Simulation summary

We ran harmonic transition-state theory on rev-vdW-DF2 on the reaction MoHF5* + H* → MoF5* + H2* on the Mo(110) surface (remark: this method missed its lab check on barriers; only an estimate, as no saddle converged) and found that its 200 °C forward rate constant per site at unit coverages, log10(k/s⁻¹) is 2.7, its 300 °C forward rate constant per site at unit coverages, log10(k/s⁻¹) is 4.9, its 400 °C forward rate constant per site at unit coverages, log10(k/s⁻¹) is 6.4 and its log10 of the backward rate constant in site⁻¹ s⁻¹ at 300 °C and unit coverages is 5.4. When the loss of one O atom from adsorbed N2O to the Ru(0001) surface, leaving N2* and O*, at a CO precoverage of 7.9 per nm² (1.02 nm² surface supercell) is calculated with harmonic transition-state theory on rev-vdW-DF2 (remark: this method missed its lab check on clean surfaces' barriers), the lg(k_fwd/s⁻¹) at 200 °C is 11.1, the lg(k_fwd/s⁻¹) at 300 °C is 11.5, the lg(k_fwd/s⁻¹) at 400 °C is 11.8, the log10 of the backward rate constant in site⁻¹ s⁻¹ at 300 °C and unit coverages is -13.8 and the log10 of the reactive sticking coefficient at 300 °C, neglecting site blocking by the layer is 0.0. We ran harmonic transition-state theory on rev-vdW-DF2 on CHCHCHCCCHO(ads) → CCHCHCCCHO(ads) + H(ads) on the Ir(211) surface (remark: this method missed its lab check on barriers) and found that its lg(k_fwd/s⁻¹) at 200 °C is 8.4, its lg(k_fwd/s⁻¹) at 300 °C is 9.3, its lg(k_fwd/s⁻¹) at 400 °C is 9.9 and its log10 of the backward rate constant in site⁻¹ s⁻¹ at 300 °C and unit coverages is 5.1. When CF3C(O)2CC(CF3)O* → CC(CF3)O* + CF3C(O)O* on Rh(211) is calculated with harmonic transition-state theory on optB88-vdW//rev-vdW-DF2 (remark: the same calculation in rev-vdW-DF2 missed its lab check on barriers), the lg(k_fwd/s⁻¹) at 200 °C is 10.5, the lg(k_fwd/s⁻¹) at 300 °C is 11.0, the lg(k_fwd/s⁻¹) at 400 °C is 11.4 and the log10 of the backward rate constant in site⁻¹ s⁻¹ at 300 °C and unit coverages is -5.9. We ran harmonic transition-state theory on r2SCAN+rVV10//rev-vdW-DF2 on the surface reaction PF(ads) → F(ads) + P(ads) on Si-terminated t-MoSi2(112), t = tetragonal (remark: the same calculation in rev-vdW-DF2 missed its lab check on barriers) and found that its lg(k_fwd/s⁻¹) at 200 °C is 7.8, its lg(k_fwd/s⁻¹) at 300 °C is 8.6 and its lg(k_fwd/s⁻¹) at 400 °C is 9.3.